Calculated properties

According to DFT (PBEsol), Ni₈N [Fm3̄m] has a formation enthalpy of 0.02 eV/atom.
According to vdW-DF-cx, Hf substituting for Sb in BaSb2B2O7 [R32] (1 in 8) (remark: doubtful) has a net spin magnetisation per cell of 0.051 μB and a maximum site-projected spin moment of 0.005 μB.
According to r2SCAN meta-GGA, a (100)-oriented MoIr₈ surface [I4/mmm] (12.2 Å film) has a theoretical band gap Eg of 0.00 eV.
According to DFT (PBEsol), a (001) film of Ta₂Rh₂In (about 8 Å thick (on the ordered crystal's own axes), with V for the outermost Ta) has a magnetization M of 0.89 μB per atom.
At the r²SCAN+D3(BJ)-ATM level, V_Pd[0] in YPdAs [P31m] (27-atom cell, from the pure elements) shows a formation energy of 1.12 eV.
At the SevenNet-l3i5 (machine-learned potential) level, a (112̄0)-oriented MgLa₂MnO₆ surface [R3̄] (11.0 Å film) shows a surface energy of 0.96 J m⁻².
According to HSE06 hybrid DFT, Nᵢ[0] in LaMnAl₃ [Pm3̄m] (40-atom cell, from the pure elements) (remark: doubtful: it includes the strain energy of another functional's geometry) has a formation energy of -0.45 eV.
At the DFT (PBEsol) level, Hg_Sn[0] in Cs₂SnHg₂Te₄ [P1̄] (36-atom cell, from the pure elements) shows a formation energy of 0.69 eV.
According to PET-OMAD-S (machine-learned potential), a (010)-oriented Zr₅CN₄ surface [Immm] (4.6 Å film) has a surface energy of 1.52 J m⁻².
According to DFT (PBEsol), tetragonal MnRh₂Sb has an electronic DOS in a window of about ±0.2 eV centered on the Fermi energy of 0.353 states/eV per atom, a mean carrier speed at the Fermi energy of 5.324 10⁵ m/s, a near-EF spin polarization of 12.44 %, a polycrystalline shear modulus in the Voigt-Reuss-Hill approximation of 76.39 GPa, a polycrystalline Young's modulus (Hill) of 203.1 GPa and a C11 of 266.8 GPa.
According to vdW-DF, V_Al[0] (site 2 of 2) in Al₂B₄N₅As [Cm] (24-atom cell) has a theoretical largest gap near EF of 0.514 eV and a theoretical E_LUMO − E_HOMO of 0.000 eV.
At the MS1 level, Ag₂In [Pnma] (remark: doubtful: it includes the strain energy of another functional's geometry) shows a formation enthalpy of -0.07 eV/atom.
At the r2SCAN meta-GGA level, Ir3Te8 [R-3] shows a unit cell dimension a of 9.255 Å and a lattice constant c of 11.11 Å.
At the DFT (PBEsol) level, Ca2ZnO3 [Cmc21] (remark: without LO-TO splitting) shows a top zone-centre optical mode of 534 1/cm.
According to HSE06 hybrid DFT, Sc₅Bi₄Se [I4/mmm] has a theoretical band gap Eg of 0.00 eV.
At the HSE06 hybrid DFT level, a (100) film of Ba₂OHI (about 12 Å thick (on the ordered crystal's own axes), with Sr for the outermost Ba) shows a theoretical band gap Eg of 4.25 eV.